ωB97M-V/SMD//B3LYP-D4 with no outer waters gives [Cu(CH3S)(H2O)4]⁺ dissolved in water (square pyramidal, doublet, ligand bound by 1 thiol S; ligand, in any protonation state: methanethiolate) an E(HOMO) of -8.308 eV, a LUMO eigenvalue (state may have diffuse character) of -1.025 eV, a continuum solvation energy of -332.7 kJ/mol and an electric dipole moment μ (centre-of-mass origin) of 11.65 D.
ωB97M-V/SMD//B3LYP-D4 with no outer waters predicts that aqueous [CoCl(H2O)5]²⁺ (octahedral, singlet) has an E(HOMO) of -10.973 eV, a LUMO eigenvalue (state may have diffuse character) of -1.569 eV, a continuum solvation energy of -978.8 kJ/mol and an electric dipole moment μ (centre-of-mass origin) of 8.28 D.
ωB97M-V/SMD//B3LYP-D4 with no outer waters gives [Fe(H2P2O7)(H2O)4]⁺ dissolved in water (octahedral, sextet, ligand bound by 2 phosphoryl O, protonated at phosphoryl O ×2; ligand, in any protonation state: pyrophosphate) an E(HOMO) of -11.146 eV, a LUMO eigenvalue (state may have diffuse character) of -1.941 eV, a continuum solvation energy of -432.6 kJ/mol and an electric dipole moment μ (centre-of-mass origin) of 22.57 D.
ωB97M-V/SMD//B3LYP-D4 with no outer waters gives aqueous [CdF3(OH)]²⁻ (tetrahedral, singlet) an E(HOMO) of -9.874 eV, a LUMO eigenvalue (state may have diffuse character) of 0.750 eV, a continuum solvation energy of -875.1 kJ/mol and an electric dipole moment μ (centre-of-mass origin) of 3.33 D.
ωB97M-V/SMD//B3LYP-D4 with no outer waters predicts that aqueous C6H4O7⁴⁻ (singlet; ligand, in any protonation state: citrate) has an E(HOMO) of -7.707 eV, a LUMO eigenvalue (state may have diffuse character) of 1.189 eV, a continuum solvation energy of -2962.8 kJ/mol and an electric dipole moment μ (centre-of-mass origin) of 2.55 D.
ωB97M-V/SMD//B3LYP-D4 with no outer waters gives Ru(H2PO4)(H2O)5²⁺ (aq) (octahedral, doublet, ligand bound by 1 phosphoryl O, protonated at phosphoryl O ×2; ligand, in any protonation state: phosphate) an E(HOMO) of -10.202 eV, a LUMO eigenvalue (state may have diffuse character) of -1.520 eV, a continuum solvation energy of -964.9 kJ/mol and an electric dipole moment μ (centre-of-mass origin) of 14.94 D.
ωB97M-V/SMD//B3LYP-D4 with no outer waters gives aqueous [Co(H3SiO4)(H2O)5]⁺ (octahedral, quartet, ligand bound by 1 O, protonated at O ×3; ligand, in any protonation state: silicate) an E(HOMO) of -9.910 eV, a LUMO eigenvalue (state may have diffuse character) of 0.399 eV, a continuum solvation energy of -349.7 kJ/mol and an electric dipole moment μ (centre-of-mass origin) of 11.09 D.
ωB97M-V/SMD//B3LYP-D4 with no outer waters gives [Ti(C4H3O6)(OH)3(H2O)]2- (solvent: water) (distorted octahedral, singlet, ligand bound by 1 alcohol O and 1 carboxyl O, protonated at alcohol O; ligand, in any protonation state: L-tartrate) an E(HOMO) of -9.502 eV, a LUMO eigenvalue (state may have diffuse character) of 0.771 eV, a continuum solvation energy of -803.8 kJ/mol and an electric dipole moment μ (centre-of-mass origin) of 10.42 D.
ωB97M-V/SMD//B3LYP-D4 with no outer waters predicts that [Au(C2H3N3)(OH)](aq) (linear, singlet, ligand bound by 1 ring N, protonated at ring N; ligand, in any protonation state: 1,2,4-triazole) has an E(HOMO) of -9.507 eV, a LUMO eigenvalue (state may have diffuse character) of 1.092 eV, a continuum solvation energy of -118.9 kJ/mol and a molecular dipole moment of 16.19 D.
ωB97M-V/SMD//B3LYP-D4 with no outer waters gives In(C3H3O4)(H2O)5²⁺ (aq) (octahedral, singlet, ligand bound by 1 carboxyl O, protonated at carboxyl O; ligand, in any protonation state: malonate) an E(HOMO) of -10.910 eV, a LUMO eigenvalue (state may have diffuse character) of -0.029 eV, a continuum solvation energy of -942.3 kJ/mol and an electric dipole moment μ (centre-of-mass origin) of 15.84 D.
ωB97M-V/SMD//B3LYP-D4 with no outer waters predicts that [MoOF3(OH)(H2O)]− in water (distorted octahedral, doublet) has an E(HOMO) of -8.449 eV, a LUMO eigenvalue (state may have diffuse character) of 0.639 eV, a continuum solvation energy of -284.4 kJ/mol and an electric dipole moment μ (centre-of-mass origin) of 6.57 D.
ωB97M-V/SMD//B3LYP-D4 with no outer waters gives [Ni(C6H4O2)(H2O)4](aq) (octahedral, triplet, ligand bound by 2 phenolic O; ligand, in any protonation state: catecholate) (remark: a structure keeps a stray imaginary mode) an E(HOMO) of -6.945 eV, a LUMO eigenvalue (state may have diffuse character) of 0.591 eV, a continuum solvation energy of -188.7 kJ/mol and a molecular dipole moment of 12.73 D.
ωB97M-V/SMD//B3LYP-D4 with no outer waters predicts that [SbF5]2- (solvent: water) (distorted square pyramidal, singlet) has an E(HOMO) of -8.857 eV, a LUMO eigenvalue (state may have diffuse character) of 1.324 eV, a continuum solvation energy of -853.9 kJ/mol and an electric dipole moment μ (centre-of-mass origin) of 5.19 D.
ωB97M-V/SMD//B3LYP-D4 with no outer waters predicts that aqueous [Pd(NH3)3(OH)]⁺ (square planar, singlet) has an E(HOMO) of -9.446 eV, a LUMO eigenvalue (state may have diffuse character) of 0.782 eV, a continuum solvation energy of -319.5 kJ/mol and an electric dipole moment μ (centre-of-mass origin) of 10.30 D.
ωB97M-V/SMD//B3LYP-D4 with no outer waters predicts that the [Al(C2O4)3]³⁻ trianion in the aqueous phase (octahedral, singlet, ligand bound by 6 carboxyl O; ligand, in any protonation state: oxalate) has an E(HOMO) of -9.835 eV, a LUMO eigenvalue (state may have diffuse character) of 0.960 eV, a continuum solvation energy of -1408.5 kJ/mol and an electric dipole moment μ (centre-of-mass origin) of 0.04 D.
ωB97M-V/SMD//B3LYP-D4 with no outer waters gives [Ni(C5H7O2)(H2O)4]⁺ dissolved in water (octahedral, triplet, ligand bound by 2 carbonyl O; ligand, in any protonation state: acetylacetonate) an E(HOMO) of -8.729 eV, a LUMO eigenvalue (state may have diffuse character) of 0.528 eV, a continuum solvation energy of -272.2 kJ/mol and an electric dipole moment μ (centre-of-mass origin) of 4.00 D.